## FeSbS (Pmn2$_1$)
PET-OMat-S (machine-learned potential) results
enthalpy of formation: -0.27 eV per atom

## Y$_2$InAlN$_4$ (P3m1)
DFT-LDA results
enthalpy of formation: -1.23 eV per atom

## RbCuO (I4/mmm)
MACE-MPA-0 (machine-learned potential) results
enthalpy of formation: -1.05 eV per atom

## Hf$_2$TiRu$_3$Fe$_3$Sn$_3$ (Imm2)
optB86b-vdW results
remark: doubtful: it includes the strain energy of another functional's geometry
enthalpy of formation: -0.45 eV per atom